Computed values

- NbVO$_{5}$ (niobium vanadium oxide) (space group P2$_{1}$/m, monoclinic), (010) surface plane, film thickness 3.7 Å: DFT-PBEsol surface energy 0.51 J m-2
- BiSeBr, two-dimensional crystal: HISS calculated maximum gap around the Fermi energy 2.468 eV, calculated energy gap between occupied and unoccupied states 2.468 eV